Formula  Space group  Case  Functional  Remark  Result
YCu2Si2 (yttrium copper silicide)  -  (100) thin film, with a thickness of about 8 Å  LDA  -  E_vac − E_F 4.16 eV
ZrF4 (zirconium tetrafluoride)  Ccce, No. 68  isolated sheet, thickness 1 layer  rVV10  -  conduction-band effective mass 2.65 mₑ
PbGeSi3  Imm2, No. 44  -  SOGGA  -  V/N 23.5 Å³ per atom
TiFePt2  I4/mmm  (100) surface, 3.8 Å film  r²SCAN  doubtful  surface energy σ 2.36 J/m^2